monoclinic Ga₂SnGeO₇ in #8 by mBJ (remark: doubtful) → m_h* (harmonic average over directions) 3.528 m0